First-principles data

Within DFT-r2SCAN, an In atom (bonded to 5 O; 3.36 Å from the defect) at interstitial H (charge -1; as a hydroxyl; nearest metals Zn at 2.5 Å, In at 2.7 Å, In at 2.8 Å, In at 3.0 Å and Zn at 3.1 Å) in a-InGaZnO (In:Ga:Zn = 2:1:2) (remark: such values missed their lab check, which had only other elements; a learned potential made the glass; metals trap two of the electrons, and in HSE06 such forms are almost never as stable as charge +1; includes a lasting rearrangement of the glass) is found to have a C_Q (e²qQ/h) of ¹¹⁵In of -67 MHz and an electric field gradient asymmetry parameter of 0.69. Si2Cl6 adsorbed on Si(111), with one Cl on each top Si atom (coverage 0.87 per nm², intact) was studied in r²SCAN+rVV10, where its net Bader charge of the adsorbate equals 0.01 e and its vacuum level shift ΔE_vac due to adsorption equals 0.00 eV. Within PBE0-D3(BJ)/SMD//B3LYP-D4, the aqueous cleavage of the Si-Si bond of SiF3-SiH2OH (a cluster model of silicon) by water (3 further explicit waters, in pure water, an alternative to the lowest path found, associative path) (remark: this method missed its lab check) is found to have a Gibbs free energy of activation ΔG‡ at 25 °C for the greatest climb from the reactants or any previously reached minimum of 85.8 kJ/mol. Within ωB97M-V/SMD//B3LYP-D4, the oxidation of the Si-Ge bond in the SiGe cluster model Si(GeH3)(SiH3)(OH)-GeH3 by aqueous peracetic acid (extra explicit H2O: 3, etchant: 1 mol/L, reaction type: multistep oxidation) (remark: this method missed its lab check; ωB97M-V's barriers for Ge and SiGe are far above those from measured etch rates) is found to have a gas-phase ΔEel part of the activation Gibbs energy at 25 °C of 21.1 kJ/mol, an implicit solvation contribution to the free energy barrier at 25 °C of 2.7 kJ/mol, a zero-point energy contribution to the Gibbs free energy of activation at 25 °C of 3.8 kJ/mol, a thermal enthalpy correction to ΔG‡ (excluding ZPE) at 25 °C of -2.4 kJ/mol and a −TΔS contribution to ΔG‡ at 25 °C of 62.3 kJ/mol. Within r²SCAN on PBEsol geometries, randomly distributed Y vacancies in Al3Y (space group P63/mmc, #194) (25% of Y sites, equivalent to 6.2 per 100 total lattice sites) (remark: a cell changed shape, which a film might not allow) is found to have a g(EF), electronic density of states per atom at the Fermi level of 0.33 states/(eV atom). Within DFT-PBEsol, Mg:HfO2 in the antipolar Pbca phase, 6.25 cation% Mg, with compensating V_O on 3.12% of O sites (-2% biaxial strain relative to the polar phase's (111) plane, lowest-energy orientation for this phase, one Hf30Mg2O62 SQS cell) (remark: not checked against measurements) is found to have an energy above the polar Pca2_1 film of -23.6 meV per formula unit. a free-standing slab model of the anatase (I41/amd) TiO2 (110) surface containing 12 cation layers (HF uptake: 1 per 25 Å² per face) was studied in one-shot HSE06 on r²SCAN+rVV10 orbitals and geometries (remark: not checked against measurements; sensitive to the arrangement of H; one-shot gaps come out too wide in this compound; the k-mesh can miss a band edge), where its E_vac − E_CBM(bulk) averaged over both faces equals 5.86 eV. Within r²SCAN+rVV10, the band of the Si-O stretch of OH bonded to Si (the higher in wavenumber of 2 such; one mode per cell) at the reacting site before the step O-H* + O-HfBr3* → (O)2HfBr2* + HBr (earlier: HfBr4 binds at O-H and loses Br as HBr) on amorphous SiO2 with 4.1 OH per nm² (1.5 nm² cell) (remark: such values missed their lab check in r2SCAN+rVV10; one small patch, and a learned potential made the glass) is found to have a harm. freq. of 1053 cm^-1 and an ω_harm (D in place of H) of 1020 cm^-1.